First-principles data

DFT-PBEsol predicts that the BaCaCu2Si2 (11-20) surface (P-3m1) (6.1 Å film) has a density of states within about 0.2 eV of the Fermi level of 0.844 states/eV per atom.

DFT-PBEsol predicts that the HfCrP (10-10) surface (P-62m) (22.7 Å film) has a density of states within about 0.2 eV of the Fermi level of 0.656 states/eV per atom, a spin polarisation near the Fermi level of -8.06 % and a largest spin moment on one atom of 1.786 μB.

r2SCAN+rVV10 gives MgNiP (P4/nmm) a density of states within about 0.2 eV of the Fermi level of 0.501 states/eV per atom.

DFT (r2SCAN) predicts that the (100) surface of Hf3Si2 (P4/mbm) (10.5 Å film) has a density of states within about 0.2 eV of the Fermi level of 0.763 states/eV per atom.

DFT (r2SCAN) gives Sc2SbTe (R-3m) a density of states within about 0.2 eV of the Fermi level of 0.526 states/eV per atom and a mean Fermi velocity of 4.804 10⁵ m/s.

hybrid DFT (HSE06) gives a film with its surfaces parallel to the (010) planes of Al2Cu (about 8 Å thick ({110} on the underlying cubic axes), with Ni for the outermost Cu) a density of states within about 0.2 eV of the Fermi level of 0.287 states/eV per atom.

DFT (LDA) predicts that LiYbPb (P-6m2) has a density of states within about 0.2 eV of the Fermi level of 0.387 states/eV per atom.

hybrid DFT (HSE06) gives a film with its surfaces parallel to the (010) planes of HfCo6Zn5 (about 12 Å thick ({110} on the underlying cubic axes)) (remark: doubtful: a missing or small moment may come from starting with too little spin, or none) a density of states within about 0.2 eV of the Fermi level of 0.424 states/eV per atom.

OFR2 predicts that a film with its surfaces parallel to the (10-10) planes of Cu7Zn2 (about 12 Å thick, with Au for the outermost Cu) has a density of states within about 0.2 eV of the Fermi level of 0.355 states/eV per atom.

DFT (r2SCAN) predicts that Ti4CoPd (P4/mmm) has a density of states within about 0.2 eV of the Fermi level of 0.664 states/eV per atom, a spin polarisation near the Fermi level of 7.01 % and a largest spin moment on one atom of 1.247 μB.

DFT (r2SCAN) predicts that a film with its surfaces parallel to the (010) planes of CaAgGe2 (about 8 Å thick (on the ordered crystal's own axes), with Cu for the outermost Ag) has a density of states within about 0.2 eV of the Fermi level of 0.496 states/eV per atom.

hybrid DFT (HSE06) gives the (10-10) surface of WPt5 (R32) (4.2 Å film) a density of states within about 0.2 eV of the Fermi level of 0.461 states/eV per atom.